* AlB2-type VB2: DFT-r2SCAN (remark: without LO-TO splitting) highest Γ-point phonon frequency 939 cm-1
* cubic RuSi2 in Fm-3m, #225, same cell size and shape as CoSi2: optB88-vdW (remark: without LO-TO splitting) highest Γ-point phonon frequency 369 cm-1